DFT results

one adsorbed Cl atom on an Ir(111) substrate
functional: DFT-PBEsol
remark: the same calculation in r2SCAN+rVV10 missed its lab check on barriers
lowest-barrier direction's hop activation energy: 0.157 eV

homoepitaxial Pt adatom on Pt(110)
functional: r2SCAN+rVV10
remark: this method missed its lab check on barriers; the slab's magnetism may be an artefact
lowest-barrier direction's hop activation energy: 1.062 eV
E$_{d}$ (hopping, second easiest direction): 1.693 eV
surface exchange barrier: 0.791 eV

a single Ir adatom on Rh(111) under 3% of biaxial tension
functional: RPBE
remark: not checked against measurements; functionals disagree on its spin
lowest-barrier direction's hop activation energy: 0.403 eV

single Mo adatom on Cu(100) covered by one pseudomorphic Zn layer
functional: r2SCAN+rVV10
remark: not checked against measurements; the adatom is metastable, as it's lower once it enters or rearranges the surface; the adatom is partly embedded, or the surface buckles under it; the added element's arrangement is assumed
lowest-barrier direction's hop activation energy: 0.364 eV

single indium adatom on the hydrogen-terminated (111) surface of silicon (one hydrogen atom per top-layer atom)
functional: DFT-PBEsol
remark: the same calculation in r2SCAN+rVV10 missed its lab check on barriers; a lower site between the capping atoms may have been missed
lowest-barrier direction's hop activation energy: 0.112 eV

Ru adatom (single) on Ru(0001), top layer Ru_3W in composition
functional: r2SCAN+rVV10
remark: not checked against measurements; the program warned about an electronic state; the added element's arrangement is assumed
lowest-barrier direction's hop activation energy: 0.524 eV

a single Cu adatom on Mo(110) with Ta in a quarter of its top layer
functional: r2SCAN+rVV10
remark: not checked against measurements; the added element's arrangement is assumed
lowest-barrier direction's hop activation energy: 0.385 eV

a single Ru adatom on Co(0001) with Ag in a quarter of its top layer
functional: r2SCAN+rVV10
remark: not checked against measurements; the added element's arrangement is assumed
lowest-barrier direction's hop activation energy: 1.015 eV
surface exchange barrier: 1.380 eV

single Cu atom adsorbed on Ti(0001) at a biaxial strain of −1.5%
functional: DFT-PBEsol
remark: not checked against measurements; the program warned about an electronic state
lowest-barrier direction's hop activation energy: 0.029 eV

a single Pd adatom on Pd(100)
functional: DFT-PBEsol
remark: the same calculation in r2SCAN+rVV10 missed its lab check on barriers
lowest-barrier direction's hop activation energy: 0.832 eV
surface exchange barrier: 0.934 eV

Ta/TaC(100) (single adatom, bare surface)
functional: r2SCAN+rVV10
remark: this method missed its lab check on barriers
lowest-barrier direction's hop activation energy: 0.305 eV

Au/W$_{2}$N(001) (single adatom, clean surface, tetragonal β-Mo$_{2}$N structure type)
functional: rev-vdW-DF2
remark: the same calculation in r2SCAN+rVV10 missed its lab check on barriers; the surface is metastable, as it has a lower form
lowest-barrier direction's hop activation energy: 0.834 eV
E$_{d}$ (hopping, second easiest direction): 0.862 eV

single Mo adatom on Ta(110) with 0.25 ML Pd substituted into the top layer
functional: DFT-PBEsol
remark: not checked against measurements; the added element's arrangement is assumed
lowest-barrier direction's hop activation energy: 1.143 eV
surface exchange barrier: 1.068 eV

single Mo adatom supported on a MoS$_{2}$ monolayer sheet
functional: DFT-PBEsol
remark: the same calculation in r2SCAN+rVV10 missed its lab check on barriers; assumes that the spin changes freely along the path; functionals disagree on its spin
lowest-barrier direction's hop activation energy: 0.826 eV

adsorbed Cu monomer on the clean (001) surface of beta-Mo$_{2}$N
functional: rev-vdW-DF2
remark: the same calculation in r2SCAN+rVV10 missed its lab check on barriers
lowest-barrier direction's hop activation energy: 1.003 eV
E$_{d}$ (hopping, second easiest direction): 1.058 eV

individual Ti adatom on monolayer graphene
functional: DFT-PBEsol
remark: the same calculation in r2SCAN+rVV10 missed its lab check on barriers
lowest-barrier direction's hop activation energy: 0.631 eV

Rh/ZrN(100) (single adatom, bare surface)
functional: RPBE
remark: the same calculation in r2SCAN+rVV10 missed its lab check on barriers; the program warned about an electronic state
lowest-barrier direction's hop activation energy: 0.766 eV

single Mo adatom on W(110) with 0.25 ML Pt substituted into the top layer
functional: DFT-PBEsol
remark: not checked against measurements; the added element's arrangement is assumed
lowest-barrier direction's hop activation energy: 1.239 eV
surface exchange barrier: 1.154 eV

isolated Pt adatom on clean Ta-terminated θ-TaN(0001)
functional: RPBE
remark: the same calculation in r2SCAN+rVV10 missed its lab check on barriers
lowest-barrier direction's hop activation energy: 0.500 eV

a single N adatom on Ag(111)
functional: r2SCAN+rVV10
remark: this method missed its lab check on barriers
lowest-barrier direction's hop activation energy: 0.281 eV

Ru/TiN(100) (single adatom, bare surface)
functional: rev-vdW-DF2
remark: the same calculation in r2SCAN+rVV10 missed its lab check on barriers
lowest-barrier direction's hop activation energy: 0.317 eV